Computed values

[r²SCAN] Na5Tb4Si4O16F [I-4]: rms displacement along one axis at 298 K (Na) = 0.128 Å, rms displacement along one axis at 298 K (Tb) = 0.066 Å, rms displacement along one axis at 298 K (Si) = 0.066 Å, rms displacement along one axis at 298 K (O) = 0.090 Å, rms displacement along one axis at 298 K (F) = 0.102 Å